Simulation summary

Q: What does transition-state theory on optB88-vdW//r2SCAN+rVV10 give for bis(ethylcyclopentadienyl)ruthenium adsorbed on a full inhibitor layer of ethanol (bound by EtOH → C2H5O* + ½ H2; 5.9 per nm²), less one molecule per cell, on bare Mo(110) (1.54 nm² cell) (remark: not checked against measurements; the reference layer relaxed to a lower form; with estimated vibrations)?
A: The Arrhenius desorption activation energy of the intact molecule at 250 °C is 0.70 eV, the lg(k_des/s⁻¹), molecular desorption, T = 150 °C is 9.9, the lg(k_des/s⁻¹), molecular desorption, T = 250 °C is 11.5 and the lg(k_des/s⁻¹), molecular desorption, T = 350 °C is 12.6.

Task: estimate the transition-state theory on rev-vdW-DF2//r2SCAN+rVV10 result for (cyclopentadienyl)tris(dimethylamido)hafnium adsorbed on a full inhibitor layer of trimethoxy(propyl)silane (bound by Si(nPr)(OMe)3 + H* → SiC5H13O2* + CH4O; 2.8 per nm²), less one molecule per cell, on non-crystalline SiO2 with 4.1 surface OH groups per square nanometer (1.45 nm² cell) (remark: not checked against measurements; one patch of a glass that a learned potential made; the adsorbed precursor has a lower state, perhaps behind a barrier; the slab has a lower form; with estimated vibrations).
Answer: Arrhenius desorption activation energy of the intact molecule at 250 °C 0.74 eV, lg(k_des/s⁻¹), molecular desorption, T = 150 °C 10.3 and lg(k_des/s⁻¹), molecular desorption, T = 250 °C 12.0

Q: What does transition-state theory on r2SCAN+rVV10 give for butylsilane adsorbed on bare TiN(100) (1.16 nm² cell) (remark: not checked against measurements)?
A: The Arrhenius desorption activation energy of the intact molecule at 250 °C is 1.20 eV, the log10 of the prefactor of molecular desorption in s⁻¹ at 250 °C is 19.5, the lg(k_des/s⁻¹), molecular desorption, T = 150 °C is 5.2, the lg(k_des/s⁻¹), molecular desorption, T = 250 °C is 7.9, the lg(k_des/s⁻¹), molecular desorption, T = 350 °C is 9.8 and the lg(k_des/s⁻¹), molecular desorption, T = 450 °C is 11.1.

Q: What does transition-state theory on r2SCAN+rVV10 give for benzenethiol adsorbed on non-crystalline Al2O3 with 7.2 surface OH groups per square nanometer (1.11 nm² cell) (remark: not checked against measurements; one patch of a glass that a learned potential made; the slab has a lower form)?
A: The Arrhenius desorption activation energy of the intact molecule at 250 °C is 0.95 eV, the log10 of the prefactor of molecular desorption in s⁻¹ at 250 °C is 17.5, the lg(k_des/s⁻¹), molecular desorption, T = 150 °C is 6.2, the lg(k_des/s⁻¹), molecular desorption, T = 250 °C is 8.4, the lg(k_des/s⁻¹), molecular desorption, T = 350 °C is 9.9 and the lg(k_des/s⁻¹), molecular desorption, T = 450 °C is 10.9.

Q: What does transition-state theory on r2SCAN+rVV10 give for trimethoxy(propyl)silane adsorbed on NH2/NH-terminated amorphous Si3N4 (4.3 NH2/nm², 4.3 NH/nm²) (1.16 nm² cell) (remark: not checked against measurements; one patch of a glass that a learned potential made; the slab has a lower form)?
A: The Arrhenius desorption activation energy of the intact molecule at 250 °C is 0.80 eV, the log10 of the prefactor of molecular desorption in s⁻¹ at 250 °C is 19.6, the lg(k_des/s⁻¹), molecular desorption, T = 150 °C is 10.0, the lg(k_des/s⁻¹), molecular desorption, T = 250 °C is 11.8 and the lg(k_des/s⁻¹), molecular desorption, T = 350 °C is 13.1.

Q: What does transition-state theory on r2SCAN+rVV10 give for phenylphosphonic acid adsorbed on non-crystalline HfO2 with 6.7 surface OH groups per square nanometer (1.19 nm² cell) (remark: not checked against measurements; one patch of a glass that a learned potential made)?
A: The Arrhenius desorption activation energy of the intact molecule at 250 °C is 2.09 eV, the log10 of the prefactor of molecular desorption in s⁻¹ at 250 °C is 20.1, the lg(k_des/s⁻¹), molecular desorption, T = 150 °C is -4.7, the lg(k_des/s⁻¹), molecular desorption, T = 250 °C is 0.0, the lg(k_des/s⁻¹), molecular desorption, T = 350 °C is 3.2 and the lg(k_des/s⁻¹), molecular desorption, T = 450 °C is 5.6.

Task: estimate the transition-state theory on HSE06-D3(BJ)//r2SCAN+rVV10 result for (cyclopentadienyl)trimethoxohafnium adsorbed on amorphous WO3 with 4.1 OH per nm² (a model of tungsten's native oxide) (1.46 nm² cell) (remark: not checked against measurements; a structure isn't fully relaxed; one patch of a glass that a learned potential made; the adsorbed molecule has a nearly broken bond).
Answer: Arrhenius desorption activation energy of the intact molecule at 250 °C 1.53 eV, lg(k_des/s⁻¹), molecular desorption, T = 150 °C 4.6, lg(k_des/s⁻¹), molecular desorption, T = 250 °C 8.1, lg(k_des/s⁻¹), molecular desorption, T = 350 °C 10.4 and lg(k_des/s⁻¹), molecular desorption, T = 450 °C 12.1

Q: What does transition-state theory on r2SCAN+rVV10 give for tricarbonyl(trimethylenemethane)ruthenium adsorbed on a full inhibitor layer of (dimethylamino)trimethylsilane (bound by SiMe3(NMe2) + H* → SiC3H9* + C2H7N; 2.5 per nm²), less one molecule per cell, on disordered RuO2 layer on Ru(0001), with 3.8 OH per nm² (a model of ruthenium's native oxide) (1.57 nm² cell) (remark: not checked against measurements; one patch of a glass that a learned potential made; with estimated vibrations)?
A: The Arrhenius desorption activation energy of the intact molecule at 250 °C is 0.70 eV, the log10 of the prefactor of molecular desorption in s⁻¹ at 250 °C is 18.2, the lg(k_des/s⁻¹), molecular desorption, T = 150 °C is 9.9, the lg(k_des/s⁻¹), molecular desorption, T = 250 °C is 11.5 and the lg(k_des/s⁻¹), molecular desorption, T = 350 °C is 12.6.

Task: estimate the transition-state theory on optB88-vdW//r2SCAN+rVV10 result for HfCl4 adsorbed on a full inhibitor layer of ethanol (bound by EtOH + OH* → C2H5O* + H2O; 4.1 per nm²), less one molecule per cell, on non-crystalline TiO2 with 4.1 surface OH groups per square nanometer (1.46 nm² cell) (remark: not checked against measurements; one patch of a glass that a learned potential made; with estimated vibrations).
Answer: Arrhenius desorption activation energy of the intact molecule at 250 °C 1.98 eV, lg(k_des/s⁻¹), molecular desorption, T = 150 °C -5.8, lg(k_des/s⁻¹), molecular desorption, T = 250 °C -1.2 and lg(k_des/s⁻¹), molecular desorption, T = 350 °C 1.8

Task: estimate the transition-state theory on ωB97M-V//r2SCAN+rVV10 result for tricarbonyl(trimethylenemethane)ruthenium adsorbed on non-crystalline Ta2O5 with 4.7 surface OH groups per square nanometer (1.27 nm² cell) (remark: not checked against measurements; one patch of a glass that a learned potential made; the slab has a lower form).
Answer: Arrhenius desorption activation energy of the intact molecule at 250 °C 0.93 eV, lg(k_des/s⁻¹), molecular desorption, T = 150 °C 6.4, lg(k_des/s⁻¹), molecular desorption, T = 250 °C 8.5, lg(k_des/s⁻¹), molecular desorption, T = 350 °C 10.0 and lg(k_des/s⁻¹), molecular desorption, T = 450 °C 11.0

Task: estimate the transition-state theory on optB88-vdW//r2SCAN+rVV10 result for (cyclopentadienyl)tris(dimethylamido)hafnium adsorbed on a full inhibitor layer of 3-hexyne (bound by hexyne → C6H9* + ½ H2; 2.7 per nm²), less one molecule per cell, on bare Cu(111) (1.48 nm² cell) (remark: not checked against measurements; with estimated vibrations).
Answer: Arrhenius desorption activation energy of the intact molecule at 250 °C 1.07 eV, lg(k_des/s⁻¹), molecular desorption, T = 150 °C 6.4, lg(k_des/s⁻¹), molecular desorption, T = 250 °C 8.8 and lg(k_des/s⁻¹), molecular desorption, T = 350 °C 10.5

Q: What does transition-state theory on r2SCAN+rVV10 give for trimethylaluminium adsorbed on a full inhibitor layer of bis(dimethylamino)dimethylsilane (bound by SiMe2(NMe2)2 → SiC6H17N2* + ½ H2; 1.9 per nm²), less one molecule per cell, on clean (0001) facet of Ru (1.57 nm² cell) (remark: not checked against measurements; with estimated vibrations)?
A: The Arrhenius desorption activation energy of the intact molecule at 250 °C is 2.03 eV, the log10 of the prefactor of molecular desorption in s⁻¹ at 250 °C is 18.5, the lg(k_des/s⁻¹), molecular desorption, T = 150 °C is -5.7, the lg(k_des/s⁻¹), molecular desorption, T = 250 °C is -1.1 and the lg(k_des/s⁻¹), molecular desorption, T = 350 °C is 2.1.

Q: What does transition-state theory on rev-vdW-DF2//r2SCAN+rVV10 give for WCl5 adsorbed on bare W(110) (1.13 nm² cell) (remark: this method missed its lab check on desorption; a lower, reacted state exists)?
A: The Arrhenius desorption activation energy of the intact molecule at 250 °C is 5.55 eV, the lg(k_des/s⁻¹), molecular desorption, T = 150 °C is -47.7, the lg(k_des/s⁻¹), molecular desorption, T = 250 °C is -35.1, the lg(k_des/s⁻¹), molecular desorption, T = 350 °C is -26.5 and the lg(k_des/s⁻¹), molecular desorption, T = 450 °C is -20.3.

Task: estimate the transition-state theory on optB88-vdW//r2SCAN+rVV10 result for acetic acid adsorbed on AlN(0001), with NH2 on three in four of the top Al atoms and NH3 on the rest (1.00 nm² cell) (remark: not checked against measurements; the polar slab has an unscreened field).
Answer: Arrhenius desorption activation energy of the intact molecule at 250 °C 0.55 eV, lg(k_des/s⁻¹), molecular desorption, T = 150 °C 10.1, lg(k_des/s⁻¹), molecular desorption, T = 250 °C 11.3, lg(k_des/s⁻¹), molecular desorption, T = 350 °C 12.2 and lg(k_des/s⁻¹), molecular desorption, T = 450 °C 12.8

Q: What does transition-state theory on r2SCAN+rVV10 give for bis(ethylbenzene)molybdenum adsorbed on Si(100)-(2×1), with one H on each dimer atom (1.18 nm² cell) (remark: not checked against measurements; a structure isn't fully relaxed; an electron probably moves on adsorption; crowded by its periodic images)?
A: The Arrhenius desorption activation energy of the intact molecule at 250 °C is 0.62 eV, the log10 of the prefactor of molecular desorption in s⁻¹ at 250 °C is 17.7, the lg(k_des/s⁻¹), molecular desorption, T = 150 °C is 10.4, the lg(k_des/s⁻¹), molecular desorption, T = 250 °C is 11.8 and the lg(k_des/s⁻¹), molecular desorption, T = 350 °C is 12.7.

Task: estimate the transition-state theory on rev-vdW-DF2//r2SCAN+rVV10 result for bis(acetylacetonato)dicarbonylruthenium adsorbed on bare C54 TiSi2(001) surface (1.57 nm² cell) (remark: not checked against measurements; a lower, reacted state exists; includes a rearrangement of the surface; the adsorbed molecule has a nearly broken bond; the slab has a lower form).
Answer: Arrhenius desorption activation energy of the intact molecule at 250 °C 4.28 eV, lg(k_des/s⁻¹), molecular desorption, T = 150 °C -28.7, lg(k_des/s⁻¹), molecular desorption, T = 250 °C -18.9, lg(k_des/s⁻¹), molecular desorption, T = 350 °C -12.3 and lg(k_des/s⁻¹), molecular desorption, T = 450 °C -7.6

Q: What does transition-state theory on r2SCAN+rVV10 give for MoCl5 adsorbed on Cu2O(100) with 5.6 bridging OH per nm² (a model of copper's native oxide) (1.43 nm² cell) (remark: not checked against measurements; an electron probably moves on adsorption; includes a rearrangement of the surface)?
A: The Arrhenius desorption activation energy of the intact molecule at 250 °C is 2.78 eV, the log10 of the prefactor of molecular desorption in s⁻¹ at 250 °C is 17.5, the lg(k_des/s⁻¹), molecular desorption, T = 150 °C is -15.6, the lg(k_des/s⁻¹), molecular desorption, T = 250 °C is -9.3, the lg(k_des/s⁻¹), molecular desorption, T = 350 °C is -5.0 and the lg(k_des/s⁻¹), molecular desorption, T = 450 °C is -1.9.

Task: estimate the transition-state theory on HSE06-D3(BJ)//r2SCAN+rVV10 result for tetrakis(dimethylamido)hafnium adsorbed on a full inhibitor layer of acetic acid (bound by AcOH + OH* → C2H3O2* + H2O; 4.1 per nm²), less one molecule per cell, on amorphous MoO3 with 4.1 OH per nm² (a model of molybdenum's native oxide) (1.46 nm² cell) (remark: not checked against measurements; a structure isn't fully relaxed; its electronic state is in doubt; one patch of a glass that a learned potential made; the reference layer relaxed to a lower form; with estimated vibrations).
Answer: Arrhenius desorption activation energy of the intact molecule at 250 °C 1.73 eV, lg(k_des/s⁻¹), molecular desorption, T = 150 °C -0.3, lg(k_des/s⁻¹), molecular desorption, T = 250 °C 3.7 and lg(k_des/s⁻¹), molecular desorption, T = 350 °C 6.4